Task: estimate the LAK on r2SCAN geometries result for an H atom (neighbours Zn at 1.62 Å (which has 3 O), Zn at 1.65 Å (2 O); nearest O at 2.71 and 2.84 Å) at an O vacancy holding two H (charge 0; as two H on metals; the missing O was bonded to 3 Zn; nearest metals Zn at 1.6 Å, Zn at 2.1 Å, Zn at 2.3 Å, Zn at 3.1 Å and In at 3.7 Å) in amorphous InGaZnO4 (cooled at 270 K/ps) (remark: such values missed their lab check, which had only other elements; a learned potential made the glass).
Answer: ²H NMR quadrupolar coupling parameter C_Q 0.073 MHz and EFG tensor asymmetry 0.47